Simulation summary

Task: estimate the r2SCAN+rVV10 result for a wurtzite-phase Zn₀.₆₇Mg₀.₃₃O (0001) layer between two grounded Al-terminated NiAl (001) contacts (film of 8 cation planes, ordered alloy, rarer cation arranged in zigzag chains, NiAl in the CsCl structure strained in-plane to the film, one polarization domain) (remark: not checked against measurements; an interface reacted; carriers spilled into the film in r2SCAN+rVV10, so barriers and fields reflect a pinned band edge, not the interface).
Answer: film-center-to-bulk ratio of out-of-plane polarization 101 %

Q: What does r2SCAN+rVV10 give for a shorted capacitor of polar (Pca21) HfO2 (001) between Ti-ended TiN(111) electrodes (8 cation planes thick, rock-salt TiN strained to fit the film, abrupt single-domain model, polarization counted from cubic fluorite, with 1/2 F added for each outermost cation at its top interface, polarized toward the top interface) (remark: not checked against measurements)?
A: The film-center-to-bulk ratio of out-of-plane polarization is 94 %.

Task: estimate the r2SCAN+rVV10 result for a shorted MIM capacitor with a wurtzite Al₀.₆₇Sc₀.₃₃N(0001) dielectric and Mo(110) electrodes (8 cation planes thick, ordered alloy with zigzag chains of the rarer cation, bcc Mo strained to fit the film, abrupt single-domain model, with 1/3 N removed and 1/3 O added for each outermost cation at its top interface, polarized away from the top interface) (remark: not checked against measurements).
Answer: film-center-to-bulk ratio of out-of-plane polarization 103 %

Q: What does r2SCAN+rVV10 give for a wurtzite-phase ZnO (0001) layer between two grounded N-terminated TiN (111) contacts (single-domain film of 8 cation layers, rocksalt TiN strained to the film lattice) (remark: not checked against measurements; an electrode reconstructed; an interface reacted)?
A: The film-center-to-bulk ratio of out-of-plane polarization is 99 %.